{"compound": "bare Ru(0001)", "system": "reaction Ru(EtCp)(NC4H4) → Ru(EtCp)* + NC4H4* (Ru(EtCp)(NC4H4) = (ethylcyclopentadienyl)(pyrrolyl)ruthenium), 1.01 nm² cell, gas at 10 Pa", "method": "transition-state theory on rev-vdW-DF2//r2SCAN+rVV10", "remark": "this method missed its lab check on sticking probabilities; a higher saddle may lie on the way; crowded by its periodic images; the adsorbed molecule has a nearly broken bond", "log10 of the rate constant from the adsorbed state in s⁻¹ at 250 °C": 6.2}
{"compound": "a-HfO2 with an OH site density of 6.7 sites/nm²", "system": "reaction O-H* + HfCp2Cl2 → O-Hf(C5H5)2Cl* + HCl (HfCp2Cl2 = dichlorobis(cyclopentadienyl)hafnium) at a full inhibitor layer of acetylacetone (enol) (bound by Hacac + OH* → C5H7O2* + H2O; 3.3 per nm²), 1.19 nm² supercell, gas pressure 10 Pa", "method": "transition-state theory on HSE06-D3(BJ)//r2SCAN+rVV10", "remark": "not checked against measurements; from a constrained structure, not a true saddle; one patch of a glass that a learned potential made; with estimated vibrations", "log10 of the rate constant from the adsorbed state in s⁻¹ at 250 °C": -21.2}
{"compound": "amorphous Si3N4 with 4.3 NH2 and 4.3 NH per nm²", "system": "reaction Ru(dmbd)(CO)3 → RuC9H10O3(NH2)* (in which the surface's Si-N bond parts, with what it took from the surface in brackets; Ru(dmbd)(CO)3 = tricarbonyl(2,3-dimethylbutadiene)ruthenium) at a full inhibitor layer of acetylacetone (enol) (bound by Hacac + NH2* → C5H7O2* + NH3; 3.4 per nm²), 1.16 nm² cell, gas at 10 Pa", "method": "transition-state theory on optB88-vdW//r2SCAN+rVV10", "remark": "not checked against measurements; from a constrained structure, not a true saddle; its edge-sharing tetrahedra may be unusually reactive; one patch of a glass that a learned potential made; other bonds change too; the slab has a lower form; with estimated vibrations", "log10 of the rate constant from the adsorbed state in s⁻¹ at 250 °C": -28.6}
{"compound": "bare TiN(100) slab", "system": "reaction [C2H6N]* + RuCp2 → C5H5* + [C2H6N]Ru(C5H5) (RuCp2 = bis(cyclopentadienyl)ruthenium) at a full inhibitor layer of bis(dimethylamino)dimethylsilane (bound by SiMe2(NMe2)2 → SiC4H12N* + C2H6N*; 1.1 per nm²), less one molecule per cell,, 1.78 nm² supercell, gas pressure 10 Pa", "method": "transition-state theory on rev-vdW-DF2//r2SCAN+rVV10", "remark": "not checked against measurements; from a constrained structure, not a true saddle; with estimated vibrations", "log10 of the rate constant from the adsorbed state in s⁻¹ at 250 °C": -27.0}